{"formula": "gas-phase reaction AlCl2(OiPr) → AlCl2(OH) + propene", "xc": "r2SCAN-D4//PBE0-D3(BJ)", "remark": "not checked against measurements", "one-step activation enthalpy at 298 K [kJ mol⁻¹]": 225.7}
{"formula": "gas-phase reaction AlCl2(OEt) → AlCl2(OH) + C2H4", "xc": "ωB97M(2)//PBE0-D3(BJ)", "remark": "not checked against measurements", "one-step activation enthalpy at 298 K [kJ mol⁻¹]": 259.5}
{"formula": "vapor-phase oxidative addition (OA) step IrH(CO)₃ + HCl → IrH₂Cl(CO)₃", "xc": "ωB97M-V//ωB97X-D3(BJ)", "remark": "this method missed its lab check on activation energies", "activation enthalpy ΔH‡ at 298 K for the singlet pathway from isolated reactants [kJ mol⁻¹]": 36.4}
{"formula": "gas-phase reaction between WCl₆ and CH₃ yielding WCl₅ and CH₃Cl by abstraction", "xc": "ωB97M-V//ωB97X-D3(BJ)", "remark": "this method missed its lab check on activation energies; strong spin-orbit coupling is left out", "298 K activation enthalpy for the doublet channel measured from the separated-reactant asymptote [kJ mol⁻¹]": 0.7}
{"formula": "the gas-phase reaction Sb(OEt)3 + NH3 → Sb(NH2)(OEt)2 + EtOH", "xc": "CCSD(T)//PBE0-D3(BJ)", "remark": "not checked against measurements; the barrier from the reactants' complex may be much higher", "ΔH^‡ at 298 K for one step, referenced to isolated reactants [kJ mol⁻¹]": 75.4}
{"formula": "homogeneous gas-phase protolytic reaction between SiH₂Cl₂ and H₂O₂ producing SiH₂ClOOH and HCl", "xc": "PW6B95-D3(BJ)//ωB97X-D3(BJ)", "remark": "the same calculation in ωB97M-V missed its lab check on activation energies; part of the path wasn't followed, so the barrier may be higher", "activation enthalpy ΔH‡ at 298 K for the singlet pathway from isolated reactants [kJ mol⁻¹]": 64.6}
{"formula": "the gas-phase addition CrO2Cl2 + H2O → CrO(OH)2Cl2", "xc": "ωB97M-V//ωB97X-D3(BJ)", "remark": "not checked against measurements", "activation enthalpy ΔH‡ at 298 K for the singlet pathway from isolated reactants [kJ mol⁻¹]": 139.1}
{"formula": "the gas-phase reaction Al(CH3CH(CH2)CH3)2(MeCp) → AlH(CH3CH(CH2)CH3)(MeCp) + CH3C(CH2)CH3", "xc": "CCSD(T)//PBE0-D3(BJ)", "remark": "the same calculation in ωB97M-V missed its lab check on main-group barriers", "ΔH‡(298 K), single step [kJ mol⁻¹]": 139.7}
{"formula": "silyl-transfer reaction TiF₄ + Si₂Cl₆ → Ti(SiCl₃)F₃ + SiCl₃F in the gas phase", "xc": "r2SCAN-D4//ωB97X-D3(BJ)", "remark": "not checked against measurements; a far lower saddle may exist", "activation enthalpy ΔH‡ at 298 K for the singlet pathway from isolated reactants [kJ mol⁻¹]": 183.1}
{"formula": "gas-phase ligand-exchange reaction TaI₅ + SiH₂Cl₂ → TaHI₄ + SiHCl₂I", "xc": "ωB97M-V//ωB97X-D3(BJ)", "remark": "not checked against measurements", "activation enthalpy ΔH‡ at 298 K for the singlet pathway from isolated reactants [kJ mol⁻¹]": 63.2}
{"formula": "the gas-phase protolysis ScCl3 + HCOOH → Sc(HCOO)Cl2 + HCl", "xc": "r2SCAN-D4//ωB97X-D3(BJ)", "remark": "the same calculation in ωB97M-V missed its lab check on activation energies; the saddle lies below the separated products", "activation enthalpy ΔH‡ at 298 K for the singlet pathway from isolated reactants [kJ mol⁻¹]": -78.4}
{"formula": "gas-phase reaction InH2(NiPr2) → InH3 + iPrN=CMe2", "xc": "ωB97M-V//PBE0-D3(BJ)", "remark": "not checked against measurements", "one-step activation enthalpy at 298 K [kJ mol⁻¹]": 120.2, "one-step Gibbs energy of the transition state relative to the reactants at 298 K and 1 bar [kJ mol⁻¹]": 122, "one-step Gibbs energy of the transition state relative to the reactants at 500 K and 1 bar [kJ mol⁻¹]": 123, "one-step Gibbs energy of the transition state relative to the reactants at 700 K and 1 bar [kJ mol⁻¹]": 123}
{"formula": "vapor-phase oxidative addition (OA) step PtCl₂(CO)₂ + CH₄ → PtH(CH₃)Cl₂(CO)₂", "xc": "PBE0-D3(BJ)//ωB97X-D3(BJ)", "remark": "the same calculation in ωB97M-V missed its lab check on activation energies", "activation enthalpy ΔH‡ at 298 K for the singlet pathway from isolated reactants [kJ mol⁻¹]": 214.5}
{"formula": "the gas-phase abstraction Rh(C2H4)2(acac) + CH3 → Rh(CH3C(O)CHC(CH2)O)(C2H4)2 + CH4", "case": "acac: acetylacetonate", "xc": "r2SCAN-D4//ωB97X-D3(BJ)", "remark": "the same calculation in ωB97M-V missed its lab check on activation energies", "298 K activation enthalpy for the doublet channel measured from the separated-reactant asymptote [kJ mol⁻¹]": 21.6}
{"formula": "the gas-phase protolysis MoO2Cl2 + CH3CH(CH3)OH → MoO2(CH3CH(CH3)O)Cl + HCl", "xc": "PW6B95-D3(BJ)//ωB97X-D3(BJ)", "remark": "the same calculation in ωB97M-V missed its lab check on activation energies", "activation enthalpy ΔH‡ at 298 K for the singlet pathway from isolated reactants [kJ mol⁻¹]": 22.1}
{"formula": "silyl-transfer reaction Nb(CH₃O)₅ + Si₂H₆ → Nb(CH₃O)₄(SiH₃) + SiH₃OCH₃ in the gas phase", "xc": "PW6B95-D3(BJ)//ωB97X-D3(BJ)", "remark": "not checked against measurements", "activation enthalpy ΔH‡ at 298 K for the singlet pathway from isolated reactants [kJ mol⁻¹]": 63.5}